DFT results

## Ti2Pt2GeSi [P-4m2], As substituting for Ge, 1 in 4
vdW-DF results
remark: doubtful: it includes the strain energy of another functional's geometry
substitution energy: 0.82 eV

## ordered Al0.25Ga0.75As0.75Sb0.25 [Pmm2]
DFT-LDA results
remark: doubtful: the gap is so narrow that the bands may be inverted
electron effective mass: 0.03 electron masses

## ordered PtGe0.5Si0.5 [Pmn21], (100) surface plane, 5.4 Å thick film
GGA-PBEsol results
surface energy: 1.52 J/m²

## fergusonite YNbO4 [C2/c], (010) surface plane, 16.4 Å thick film
GGA-PBEsol results
mean distance to the nearest neighbour: 1.935 Å
distance between the film's outermost nuclei: 15.55 Å
shortest distance between two atoms: 1.837 Å

## PtNiSi2 [P4mm], (110) surface plane, 4.6 Å thick film
GGA-PBEsol results
density of states within about 0.2 eV of the Fermi level: 0.242 states/eV per atom

## ε-TaN [P-62m], (10-10) surface plane, 7.5 Å thick film
GGA-PBEsol results
mean distance to the nearest neighbour: 2.076 Å
distance between the film's outermost nuclei: 5.595 Å
shortest distance between two atoms: 2.044 Å

## ordered Al0.5In1.5PO5 [P1]
r²SCAN results
volume: 12.4 Å³ per atom

## ordered MoSSe0.25Te0.75 [P3m1], chlorine substitutional on sulfur (Cl_S) (site 3 of 4), 25% Cl doping
rVV10 results
density of states within about 0.4 eV of the Fermi level: 0.299 states/eV per atom

## TaNb2N3 [P-6m2], neutral tantalum vacancy (V_Ta), supercell of 24 atoms
r²SCAN results
density of states within about 0.4 eV of the Fermi level: 0.242 states/eV per atom

## Mg2GeSiO6 [R3]
PBE+D3(BJ) results
formation energy: -2.46 eV per atom

## SiTe2 [P-3m1], 2D sheet, 2-layer-thick film
PBE+D3(BJ) results
cleavage energy: 0.45 J/m²

## Mg3Sn, (0001) film, about 10 Å thick, with Cd for the outermost Mg
GGA-PBE results
remark: doubtful
density of states within about 0.2 eV of the Fermi level: 0.344 states/eV per atom

## Al2CTe [R3m], (11-20) surface plane, 9.2 Å thick film
HSE06@PBE results
electron affinity: 3.69 eV

## ordered Sn0.2Ge0.8Se0.2Te0.8 [R3m], (11-20) surface plane, 6.3 Å thick film
DFT-LDA results
electron affinity: 4.47 eV

## ordered Ge0.5Si0.5O2 [Cmmm], (010) surface plane, 6.1 Å thick film
rigid-ion Morse (force field) results
surface energy: 1.68 J/m²

## ordered Hf0.5Zr0.5O2 [I41/a]
GGA-PBE results
theoretical widest gap near the Fermi level: 4.387 eV
theoretical gap between filled and empty levels: 4.387 eV